DFT results

## zinc-blende AlAs (F4̄3m), interstitial silver (Agᵢ) diffusion, path: the lowest for long-range travel, charge +1
DFT (PBEsol) results
remark: a rival form or path lies close; not checked against measurements
activation volume for migration (positive when the barrier increases with pressure): 4.4 Å³
strain derivative of the migration barrier for biaxial strain in the (001) plane (tensile positive): -20 meV/%
min. dE_m/dε over orientations (uniaxial stress ∥ [110], tensile ε > 0): -20 meV/%
largest (most positive) strain coefficient of the migration energy among orientations, under uniaxial tension along [110]: 1 meV/%

## substitutional Fe on the Pd site in a freestanding pentagonal PdSe₂ monolayer
hybrid DFT (HSE06) results
remark: such sites, shapes and spins missed their lab check
total spin moment, charge state +1: 3 μ_B
d(Fe–Se) to the nearest neighbour at q = +1: 2.45 Å
Bader (QTAIM) charge of the Fe atom, q = +1: 0.97 e
total spin moment, charge state 0: 4 μ_B
d(Fe–Se) to the nearest neighbour at q = 0: 2.55 Å
Bader (QTAIM) charge of the Fe atom, q = 0: 1.02 e

## SiO₂(101) (α-cristobalite, 4.9 single silanols/nm²), reaction O-AlMeCl* + H → O-AlCl(CH2)* + H2 (hydrogen abstraction by a radical; following O-H* + AlMe2Cl → O-AlMeCl* + CH4; the grafted Al is bonded to one O and one OH of the surface), 1.63 nm² cell
r2SCAN+rVV10 results
E_HOMO − E_vac of the slab after the reaction step with any gaseous product removed: -6.10 eV
post-reaction slab LUMO (vs. vacuum, any volatile product removed): -2.95 eV
outward dipole of the supercell after the reaction and removal of any gaseous by-product, minus that of the pre-reaction surface: 0.00 e Å

## wet-etch step in which HF and H₃O⁺ in water jointly break the Sc-O bond of the Sc₂O₃ cluster model Sc(OH)F(H₂O)-OSc(OH)₂(H₂O), 3 further explicit waters, etchant at 1 mol/L, its parts already together, a path on which the metal first binds the new group
ωB97M-V/C-PCM//B3LYP-D4 results
remark: this method missed its lab check; another path, with a much lower barrier, may be taken instead; the metal has fewer neighbors than in many solids, so may react far more easily than its film; the metal may hold too few waters; ωB97M-V's barriers on metals are below measured ones; forms with a further bridge, which can be much lower, were left out
effective activation Gibbs energy at 25 °C (maximum rise above the lowest preceding minimum, reactants included): 38.3 kJ/mol
log10 of the Eyring rate constant per bond (s⁻¹) at 25 °C and 1 M preassociated etchant: 6.1

## bare monoclinic HfO2(-111), band of the umbrella of CH3 bonded to Si (2 modes per cell) at the reacting site after the step SiMe2(NMe2)2 → SiMe2(NMe2)* + NMe2*, 1.3 nm² cell
r2SCAN+rVV10 results
remark: such values missed their lab check in r2SCAN+rVV10; the product may have lower forms
harmonic vibrational frequency of the band's lowest mode: 1268 cm⁻¹
highest harmonic frequency in the band: 1281 cm⁻¹

## gallium on the silicon site near the interface of SiO₂ on polar-face GaN, 3.5 Å into the amorphous SiO2 from interface 1, the Ga face, (0001), of GaN against SiO2, at a site bonded to 4 O, Fermi level at the VBM of GaN, against α-Ga and Si
DFT (r2SCAN) results
remark: one site in one model; not checked against measurements
defect formation energy E_f for q = 0: 5.73 eV
defect formation energy E_f for q = -1: 5.87 eV

## Si₂N₂O (Cmc2₁), sinoite structure, axes c < b < a, in tension along [100], other stresses relaxed
RPBE results
remark: the same calculation in r2SCAN missed its lab check; in r2SCAN an instability sets in before the peak
theoretical tensile strength, taken at the first true-stress peak: 63.7 GPa

## amorphous In-Ga-Zn oxide (In:Ga:Zn = 1:4:1), Ga atom (with a share of the trapped electrons; neighbours O at 1.88, 1.94 and 1.96 Å; nearest metal Ga at 2.59 Å; 1.41 Å from the defect) at an O vacancy (charge 0; the missing O was bonded to 3 Ga and 1 Zn; nearest metals Ga at 1.4 Å, Ga at 1.8 Å, Ga at 2.4 Å, Zn at 2.5 Å and Ga at 3.7 Å)
LAK ΔSCF on r2SCAN geometries results
remark: not checked against measurements; a learned potential made the glass
Ga 2p chemical shift in binding energy, referenced to the average of all Ga sites in the defect-free film: -0.77 eV